First-principles data

ScGeTe (P4/nmm), (001) surface by r2SCAN => workfunction 5.5 eV
FeGa<sub>4</sub>(110) (Im-3m) by r2SCAN => workfunction 4.2 eV